Computed values

[r²SCAN+U] rhombohedral MoLiO₂ in R3̄m: root-mean-square displacement of Li along one axis at 298 K = 0.148 Å, root-mean-square displacement of Mo along one axis at 298 K = 0.070 Å, root-mean-square displacement of O along one axis at 298 K = 0.083 Å
[r²SCAN+rVV10] rhombohedral SmCsS₂ in R3̄m: root-mean-square displacement of Cs along one axis at 298 K = 0.128 Å, root-mean-square displacement of Sm along one axis at 298 K = 0.088 Å, root-mean-square displacement of S along one axis at 298 K = 0.095 Å
[r²SCAN+U] MgFeCrO4 in Imma: root-mean-square displacement of Mg along one axis at 298 K = 0.070 Å, root-mean-square displacement of Fe along one axis at 298 K = 0.066 Å, root-mean-square displacement of Cr along one axis at 298 K = 0.058 Å, root-mean-square displacement of O along one axis at 298 K = 0.069 Å
[r2SCAN meta-GGA] rhombohedral Sr₄N₂HBr in R3̄m: root-mean-square displacement of Sr along one axis at 298 K = 0.092 Å, root-mean-square displacement of N along one axis at 298 K = 0.098 Å, root-mean-square displacement of H along one axis at 298 K = 0.189 Å, root-mean-square displacement of Br along one axis at 298 K = 0.109 Å